Simulation summary

DFT (LDA) run on Pt2Si (Pnma), on the lattice of Ni2Si finished: DOS within ~0.4 eV of E_F = 0.262 states/eV per atom
DFT-PBEsol run on CsLu2CAs (P4mm, #99) finished: electron effective mass = 1.64 m0
DFT-PBE run on Al2PN (P-4m2, #115) (remark: doubtful: differences from other cells or methods may come from unequal k-meshes, smearings or other settings) finished: Hill shear modulus = 63.01 GPa, VRH Young's modulus = 160.5 GPa, elastic modulus C11 = 202.0 GPa, elastic modulus C12 = 63.24 GPa, elastic modulus C13 = 94.53 GPa, elastic modulus C33 = 157.9 GPa
PET-OMat-S (machine-learned potential) run on In4GaAsSb4 (R-3m), at 1 GPa finished: atomic volume = 26.4 Å3/atom
DFT (LDA) run on RbAu3PI (P3m1), +1.5% shear strain between [11-20] and [0001] (remark: doubtful: the gap is so narrow that the bands may be crossed or inverted) finished: calculated direct gap E_g,dir = 0.456 eV
PBE+D2 run on SnSi11 (P-4m2, #115), ε_biax = +3% in the (001) plane (remark: doubtful: the gap is so narrow that the bands may be crossed or inverted) finished: calculated direct gap E_g,dir = 0.055 eV
HSE06@PBE run on SnSi2O6 (C222, #21) finished: calculated direct gap E_g,dir = 5.163 eV
DFT-PBE run on zinc-blende HfC (F-43m) finished: Poisson's ratio (Voigt–Reuss–Hill average) = 0.409 [measured: HfC (Fm-3m): Poisson's ratio = 0.17 (298 K, approximate value)]
DFT-PBE run on CuLi2Sn (Fm-3m, #225) (remark: without LO-TO splitting) finished: highest-frequency Γ mode without LO–TO splitting = 366 cm⁻¹
DFT (LDA) run on antifluorite Mg2Sn (Fm-3m) finished: bulk modulus B_0 = 49 GPa [measured: bulk modulus = 41.3 GPa (Voigt average from measured stiffnesses)]
CHGNet 0.3.0 (machine-learned potential) run on SrCoCO2 (P4/mmm, #123) finished: atomic volume = 11.4 Å3/atom
DFT-r2SCAN run on Li2ZnCoF7 (Imma, #74) finished: magnetic moment = 0.00 Bohr magnetons per atom
PBE+U run on Ag2MnSiO4 (P-3m1, #164), ε_biax = +4.5% in the (0001) plane finished: DOS within ~0.2 eV of E_F = 0.200 states/eV per atom, spin polarization P close to the Fermi level = 60.86 %, highest spin magnetic moment among all atomic sites = 3.451 μB
DFT-PBE run on 4H-SiC, under uniaxial strain of -1% in the [0001] direction finished: orientationally averaged electronic relative permittivity ε_r,∞ = 7.062 [measured: unstrained SiC (4H, P63mc): electronic permittivity = 6.78 (along c)]
DFT (LDA) run on ZrW2Mo (P2/m, #10), [001]–[010] shear strain: +1.5% finished: DOS within ~0.2 eV of E_F = 0.773 states/eV per atom, average Fermi velocity = 5.032 10⁵ m/s
DFT-PBEsol run on Li2FeSe3 (C2/m, #12) finished: atomic volume = 17.3 Å3/atom